| compound | case | method | remark | result |
|---|---|---|---|---|
| IrCl(CO)3* + Zn(C2H5)* → Zn(C2H5)Cl* + Ir(CO)3* on Ir(111) | - | harmonic transition-state theory on r2SCAN+rVV10//rev-vdW-DF2 | the same calculation in rev-vdW-DF2 missed its lab check on barriers; a bond is so stretched that an adsorbate may be little more than its pieces; no saddle, and the path may rise further | log10 of the backward rate constant in s⁻¹ (300 °C, per site at unit coverages) 11.9 |
| reaction AlH(acac)* → Al(acac)* + H* on Co(0001) | acac: acetylacetonate | harmonic transition-state theory on optB88-vdW//rev-vdW-DF2 | the same calculation in rev-vdW-DF2 missed its lab check on barriers | log10 of the backward rate constant in s⁻¹ (300 °C, per site at unit coverages) 12.3 |
| the reaction SiH2I2* → SiH2I* + I* on Co/Si-terminated CoSi(100) | - | harmonic transition-state theory on r2SCAN+rVV10//rev-vdW-DF2 | the same calculation in rev-vdW-DF2 missed its lab check on barriers; it probably has a faster way to split; the slab's lower magnetic state isn't used | log10 of the backward rate constant in s⁻¹ (300 °C, per site at unit coverages) 6.1; log10 of the reaction probability per collision from the gas (300 °C) 0.0 |
| the reaction Mo((CH3)3CN)* → Mo* + (CH3)3CN* on Mo(110) precovered with 10.7 O per nm² | 1.12 nm² cell | harmonic transition-state theory on r2SCAN+rVV10//rev-vdW-DF2 | the same calculation in rev-vdW-DF2 missed its lab check on clean surfaces' barriers; the layer has a lower arrangement that the search missed; the layer rearranges into a higher form than its reference, and a lower one may exist; no saddle, and the path may rise further | log10 of the backward rate constant in s⁻¹ (300 °C, per site at unit coverages) 6.0 |